rVV10 predicts that HfPtS3Te (P3m1) has a bulk modulus of 41 GPa.
SevenNet-0 (machine-learned potential) gives intermetallic ZnCo₂In (P4/mmm, #123) (remark: doubtful: it relaxed to a cell whose proportions differ from the given one's by over 8%) a bulk modulus of 143 GPa.
PET-OMat-S (machine-learned potential) gives ScTeH (P-6m2, #187) a bulk modulus of 73 GPa.
GGA-PBEsol predicts that intermetallic Nb₃Mn₂Fe (P4/mmm, #123) has a bulk modulus of 233 GPa.
EAM (force field) predicts that intermetallic TaTi₂Co₉ (P-3m1, #164) has a bulk modulus of 171 GPa.
GGA-PBEsol gives intermetallic Al₂CoRh₃Ni₂ (Fmmm, #69) a bulk modulus of 217 GPa.
PET-OMat-S (machine-learned potential) predicts that MgLi₂SbS₄ (I-42m, #121) has a bulk modulus of 36 GPa.
GGA-PBEsol gives Cs2HgGeSe4 (I-42m) a bulk modulus of 21 GPa.
GGA-PBEsol gives CuSnAs₂ (copper tin arsenide) (I-42d, #122) a bulk modulus of 69 GPa.
PET-OMat-S (machine-learned potential) gives CaSn₂Te₃ (calcium tin telluride) (Immm, #71) a bulk modulus of 39 GPa.
SevenNet-0 (machine-learned potential) gives La₂AsTe (P4/mmm, #123) a bulk modulus of 56 GPa.
GGA-PBEsol predicts that LiLa₂NbO₆ (lithium lanthanum niobium oxide) (P2₁/c, #14) has a bulk modulus of 103 GPa.
PET-OMAD-S (machine-learned potential) gives Nb₄SiC₂P (P-6m2, #187) a bulk modulus of 208 GPa.
HSE06 gives intermetallic TaPd₃ (Pmmn, #59) a bulk modulus of 225 GPa.
optB88-vdW gives ordered IrBiTe₀.₂₅Se₀.₇₅ (R3, #146) a bulk modulus of 107 GPa.
GGA-PBEsol predicts that intermetallic ScIr₂In (Fm-3m, #225) has a bulk modulus of 197 GPa.